Calculated properties

We ran HISS on orthorhombic MnRhNiAl (space group Pmmm, No. 47) (remark: doubtful: it relaxed to a cell whose proportions differ from the given one's by over 8%) and found that its computed energy band gap is 0.00 eV.
When AgBiTe2 (space group I-42d) is calculated with HSE06, the computed energy band gap is 1.27 eV. In the lab, AgBiTe2 (rocksalt (B1), Fm-3m) shows a band gap of 0.3 eV.
We ran HSE06 on Ti2InAl (space group P4/mmm) (+0.8% biaxial strain in the (100) plane) and found that its computed energy band gap is 0.00 eV.
When C2F3N (space group P21/c) (at 1.5 GPa) is calculated with evGW0@PBEsol, the computed energy band gap is 12.12 eV.
We ran PBEsol on Y4Sb3Bi (space group P2/c) and found that its computed energy band gap is 0.00 eV.
We ran MS2 on monoclinic C$_{2}$H$_{6}$Mg (space group P2$_{1}$/c, No. 14) and found that its computed energy band gap is 2.86 eV.
We ran vdW-DF on tetragonal Pd$_{8}$TeS (space group P-4, No. 81) (+3% shear, axes [110] and [001]) and found that its computed energy band gap is 0.00 eV.
We ran DD-RSH-CAM on TiGeO4 (space group I-4) (+0.75% biaxial strain in the (001) plane) and found that its computed energy band gap is 9.42 eV.
We ran N12-SX on orthorhombic Y$_{2}$TaN$_{3}$O (space group Immm, No. 71) (under 10 GPa pressure) and found that its computed energy band gap is 1.24 eV.
We ran MS1 on Sc2Ag (space group I4/mmm) and found that its computed energy band gap is 0.00 eV.
When cubic Hf$_{3}$Sn (space group Pm-3n, No. 223) is calculated with r2SCAN, the computed energy band gap is 0.00 eV.
When hexagonal VCo$_{3}$ (space group P6$_{3}$/mmc, No. 194) is calculated with HISS, the computed energy band gap is 0.00 eV.
When C4H12F4O2Se2Sn2 (space group P-1) (at 0.5 GPa) is calculated with DD-r²SCANH, the computed energy band gap is 6.25 eV.
We ran r2SCAN on rhombohedral COTe (space group R3m, No. 160) and found that its computed energy band gap is 3.34 eV.
When trigonal CaMgPd$_{2}$Si$_{2}$ (space group P-3m1, No. 164) is calculated with r2SCAN, the computed energy band gap is 0.00 eV.
When AgSnGaF6 (space group P3) (+0.75% biaxial strain in the (0001) plane) is calculated with r²SCAN+rVV10, the computed energy band gap is 4.08 eV.